Computed values

Compound  Case  Functional  Remark  ¹¹⁵In quadrupolar coupling constant C_Q [MHz]  η_Q
amorphous InGaZnO4 of low density (4.75 g/cm³)  In atom (bonded to 5 O; 3.67 Å from the defect) at interstitial H (charge -1; as a hydroxyl; nearest metals Zn at 2.5 Å, In at 2.9 Å, Ga at 3.3 Å, Ga at 3.4 Å and Zn at 3.6 Å)  DFT (r2SCAN)  such values missed their lab check, which had only other elements; a learned potential made the glass; it may ionize in a larger cell; metals trap two of the electrons, and in HSE06 such forms are almost never as stable as charge +1  310  0.66